## rhombohedral Sb2S2Te (R3m), two-dimensional crystal, 3-layer
PBEsol+D3(BJ)-ATM results
cleavage energy: 0.7 J m-2

## trigonal MoSi5C6 (P3m1), neutral vacant silicon site (Va_{Si}) (site 1 of 5), supercell size: 48 atoms, reference: pure elements
r²SCAN results
energy of formation: 7.1 eV

## tetragonal Zr4NbPd3 (P4/mmm)
PBEsol results
remark: without LO-TO splitting
highest-frequency Γ mode without LO–TO splitting: 217 cm⁻¹

## MnFe3 (P63/mmc)
HSE06 results
near-Fermi-level density of states (DOS, window half-width ≈ 0.2 eV): 0.416 states/eV per atom
spin polarisation near the Fermi level: -43.31 %
largest on-site spin moment: 4.031 μ_B

## hcp Ag (P63/mmc), Al substituting for Ag, 1 in 36
PBEsol results
remark: doubtful
near-Fermi-level density of states (DOS, window half-width ≈ 0.4 eV): 0.256 states/eV per atom

## half-Heusler HfPtPb (110), 6.8 Å thick film
PET-MAD-S 1.6 (machine-learned potential) results
surface energy per unit area: 1.6 J m-2

## ScIrCoSn (F-43m), (110) surface, 6.7 Å film
r2SCAN+rVV10 results
total magnetic moment per atom: 0.3 μ_B/atom

## Cu3Au-type MnPt3, substitutional germanium on the platinum site (Ge_{Pt}), site fraction 1/24
r²SCAN results
near-Fermi-level density of states (DOS, window half-width ≈ 0.4 eV): 0.585 states/eV per atom
spin polarisation near the Fermi level: 17.44 %
total spin moment m_s of the cell: 36.84 μ_B
largest on-site spin moment: 4.175 μ_B